Calculated properties

- orthorhombic O<sub>4</sub>Ti<sub>2</sub>V (space group Fdd2), (100) facet, slab thickness = 9.5 Å: DFT-PBEsol mean density of states in a window of roughly ±0.2 eV centred on E<sub>F</sub> 0.491 states/eV per atom, spin polarization ratio near the Fermi energy 20.10 %, largest single-site spin moment (m<sub>max</sub>) 1.657 Bohr magnetons
- Sc3Zr2Co2 (space group C2/m), (001) surface, 22.3 Å film: DFT-HSE06 mean density of states in a window of roughly ±0.2 eV centred on E<sub>F</sub> 0.857 states/eV per atom
- tetragonal Ba<sub>2</sub>O (space group P4/nmm), (100) facet, slab thickness = 5.1 Å: r2SCAN+SOC mean density of states in a window of roughly ±0.2 eV centred on E<sub>F</sub> 1.086 states/eV per atom
- Sr2Ag2In, (101) film, about 9 Å thick (on the ordered crystal's own axes), with Ca for the outermost Sr: rev-vdW-DF2 mean density of states in a window of roughly ±0.2 eV centred on E<sub>F</sub> 0.642 states/eV per atom
- hexagonal Ga<sub>3</sub>PdRh<sub>2</sub>Sc<sub>3</sub> (space group P-62m), (10-10) facet, slab thickness = 12.4 Å: r2SCAN+SOC (remark: doubtful) mean density of states in a window of roughly ±0.2 eV centred on E<sub>F</sub> 0.695 states/eV per atom
- tetragonal Cu<sub>2</sub>Ga<sub>2</sub>Y (space group P4/nmm): mBEEF mean density of states in a window of roughly ±0.2 eV centred on E<sub>F</sub> 0.444 states/eV per atom
- tetragonal MoPt<sub>4</sub> (space group I4/mmm), (110) facet, slab thickness = 7.7 Å: LDA (VWN) mean density of states in a window of roughly ±0.2 eV centred on E<sub>F</sub> 1.148 states/eV per atom
- tetragonal Hf<sub>5</sub>Sb<sub>2</sub>Sn (space group I4/mcm), (101) facet, slab thickness = 12.5 Å: DFT-PBEsol mean density of states in a window of roughly ±0.2 eV centred on E<sub>F</sub> 0.840 states/eV per atom
- Ni4Cu3Al (space group I4/mmm), (100) surface, 5.4 Å film: N12 mean density of states in a window of roughly ±0.2 eV centred on E<sub>F</sub> 0.836 states/eV per atom
- tetragonal MoPt<sub>4</sub>Rh<sub>4</sub> (space group I4/mmm), (100) facet, slab thickness = 8.2 Å: r2SCAN+D3(BJ) mean density of states in a window of roughly ±0.2 eV centred on E<sub>F</sub> 1.502 states/eV per atom
- Ga<sub>2</sub>NbV<sub>2</sub>, (001) film, thickness ≈ 10 Å, indexed as {110} in the underlying tetragonal cell: DFT (LDA) mean density of states in a window of roughly ±0.2 eV centred on E<sub>F</sub> 1.057 states/eV per atom, spin polarization ratio near the Fermi energy -0.39 %, largest single-site spin moment (m<sub>max</sub>) 0.913 Bohr magnetons
- Ti2Pt3Zn2 (space group R-3m), (10-11) surface, 11.2 Å film: DFT (LDA) mean density of states in a window of roughly ±0.2 eV centred on E<sub>F</sub> 0.597 states/eV per atom
- tetragonal Cu<sub>2</sub>Pt<sub>3</sub>W (space group P4/mmm), (110) facet, slab thickness = 7.8 Å: DFT-HSE06 mean density of states in a window of roughly ±0.2 eV centred on E<sub>F</sub> 0.335 states/eV per atom
- delta′-NTi<sub>2</sub>, (101) facet, slab thickness = 11.2 Å: r2SCAN+rVV10 mean density of states in a window of roughly ±0.2 eV centred on E<sub>F</sub> 0.709 states/eV per atom
- tetragonal HfN<sub>4</sub>Ti<sub>4</sub> (space group I4/m), (001) facet, slab thickness = 4.2 Å: EV93 (remark: doubtful) mean density of states in a window of roughly ±0.2 eV centred on E<sub>F</sub> 0.508 states/eV per atom
- cubic InPdRhY (space group F-43m): r2SCAN+D3(BJ)-ATM+SOC mean density of states in a window of roughly ±0.2 eV centred on E<sub>F</sub> 0.643 states/eV per atom, mean carrier speed at the Fermi energy 5.026 10⁵ m/s